Computed values

crystal; method; remark; energy of substitutional Zn above the most favourable Zn configuration there [eV]; ΔE(Zn_Al–V_Al) vs. the lowest-energy Zn configuration there [eV]; energy difference between the Zn interstitial or interstitialcy and the most stable state of Zn there [eV]
grain boundary diffusion of Zn along the Σ7 (321)[-111] symmetric tilt boundary in fcc Al; r²SCAN; this method missed its lab check; 0.00; 0.33; 0.31